Within HSE06+D3, In2SeTe (Cm) (remark: without LO-TO splitting) is found to have a maximum zone-center phonon frequency (no LO-TO splitting) of 215 1/cm.